* gas-phase unimolecular decomposition of the Ru(CO)(NH₃) cation to the Ru(CO) cation and neutral NH₃: ωB97M-V//ωB97X-D3(BJ) (remark: not checked against measurements; a ground state's spin is unsure) ΔE of dissociation at 0 K 2.08 eV
* N₂H₄* → NH₂NH* + H* on Ir(111) precovered with 13.6 F/nm², 1.03 nm² cell: RPBE//rev-vdW-DF2 activation energy from the adsorbed reactant 2.38 eV, E_a of the reverse step, with the products adsorbed apart as the reference 1.27 eV, transition-state destabilization relative to the clean surface, both energies referenced to the gas (positive = less stable) -0.71 eV
* bare a-InGaZnO₄, etch step *ZnCl + HCl(g) → *ZnCl-Cl + H (on 1 O) (HCl splitting its H-Cl bond; once the site has reacted with 1 HCl), at a site with one Zn that starts bonded to O at 1.96, O at 1.97, O at 2.05 and Cl at 2.30 Å, 1.16 nm² cell: r2SCAN+rVV10 (remark: not checked against measurements; one patch of a glass that a learned potential made; the reference surface relaxed to a lower form) reactant adsorption energy (negative if bound) -0.49 eV, energy of the product state with respect to the non-interacting reactants -0.95 eV
* clean anatase TiO₂ (101) slab, reaction Ti(acac)2* + Hacac(g) → Ti(acac)3* + H* (on O) at a top Ti atom (originally bonded to 5 O), 1.55 nm² cell: r2SCAN+rVV10 (remark: not checked against measurements; a state may be metastable; crowded by its periodic images) reaction energy of ligand uptake -0.63 eV
* gaseous FeCp(SiH3)(CO)⁺, doublet, rearranged, cation of: carbonyl(cyclopentadienyl)(silyl)iron: ωB97M-V//ωB97X-D3(BJ) (remark: a ground state's spin is unsure) E_el(quartet) − E_el(doublet) 0.10 eV
* HfO2 (P21/c), baddeleyite structure, axes a < b < c, β = 100°, in tension along [100], other stresses relaxed: RPBE true tensile stress at 1% strain 2.39 GPa, true tensile stress at 2.5% strain 6.01 GPa, true tensile stress at 5% strain 11.9 GPa, true tensile stress at 6.2% strain 14.6 GPa, true tensile stress at 7.5% strain 17.2 GPa, true tensile stress at 8.1% strain 18.2 GPa
* wurtzite BeO (P6₃mc), Ga incorporated on the Be sublattice (Ga_Be), charge +1, no free-carrier scattering, 1e20 defects/cm³, 300 K, relaxation-time approximation: HSE06 (partly with r2SCAN force constants) + T-matrix and Boltzmann transport (remark: the same calculation in r2SCAN missed its lab check on dopants that give free carriers; the defect's scattering is probably a little low) upper cutoff frequency for 50% of the cumulative phonon thermal conductivity 11 THz, phonon mean free path at 50% cumulative thermal conductivity 45 nm
* Ag (Fm3̄m), substitutional Mo atom (Mo_Ag): PBEsol solute local moment 2.0 μ_B, total magnetization change on defect formation 2.7 μ_B
* (0001)-oriented α-Al₂O₃ with its surface hydroxylated to 15.3 bridging OH per nm², Mg atom (in C5H5Mg; bonded to 5 C, and to 3 O of the surface) of the adsorbed product of the step O-H* + MgCp2 → O-Mg(C5H5)* + CpH, coverage 0.73 per nm²: HSE06 ΔSCF on r2SCAN+rVV10 geometries (remark: not checked against measurements; the product may have lower forms) core-level Mg 2p3/2 binding-energy shift (relative to Mg bonded to 10 C in gaseous MgCp2) -2.77 eV
* gas-phase reaction Sb(NEtMe)3 → Sb(NHMe)(NEtMe)2 + C2H4: transition-state theory on ωB97M(2)//PBE0-D3(BJ) (remark: not checked against measurements) base-10 logarithm of the high-pressure limiting rate constant (in s⁻¹) at 200 °C -15.9, base-10 logarithm of the high-pressure limiting rate constant (in s⁻¹) at 300 °C -10.8, base-10 logarithm of the high-pressure limiting rate constant (in s⁻¹) at 400 °C -7.2
* reaction AlH2(Me-amd)* → AlH2* + Me-amd* on Al-terminated RuAl(100), Me-amd: N,N'-dimethylacetamidinate: harmonic transition-state theory on rev-vdW-DF2 (remark: this method missed its lab check on barriers; the saddle is mainly another motion than the bond's breaking) log10 of the forward rate constant in s⁻¹ at 200 °C 7.2, log10 of the forward rate constant in s⁻¹ at 300 °C 8.1, log10 of the forward rate constant in s⁻¹ at 400 °C 8.8, log10 k_b (s⁻¹ per site, unit coverages) at 300 °C 7.8, log10 of the reactive sticking coefficient at 300 °C 0.0
* p(2×2) asymmetric-dimer phase of bare Si(100), band of the symmetric C-H stretch of CH2 bonded to C and N (the lower in wavenumber of 2 such; one mode per cell) at the reacting site after the step Hf(NEtMe)4 → Hf(NEtMe)3* + NEtMe*, 1.2 nm² cell: PBEsol (remark: not checked against measurements; the product may have lower forms) integrated IR absorption intensity per cell, polarised along the surface normal 1.5 km/mol